Calculated properties

| compound | case | functional | remark | log10 of the net rate per site in s⁻¹, ignoring competing reactions (150 °C) | log10 of the net rate per site in s⁻¹, ignoring competing reactions (250 °C) | log10 of the net rate per site in s⁻¹, ignoring competing reactions (350 °C) |
|---|---|---|---|---|---|---|
| amorphous SiO2 with 4.1×10¹⁴ OH/cm² | reaction [C4H9O3P]H* + RuO4 → [C4H9O3P]ORuO2(OH)* at a full inhibitor layer of butylphosphonic acid (bound by BuPO3H2 + OH* → PC4H10O3* + H2O; 3.4 per nm²), in-plane cell area 1.45 nm², pressure of the gas 10 Pa | transition-state theory on HSE06-D3(BJ)//r²SCAN+rVV10 | not checked against measurements; its electronic state is in doubt; one patch of a glass that a learned potential made; the slab has a lower form; with estimated vibrations | -5.6 | -4.4 | -3.5 |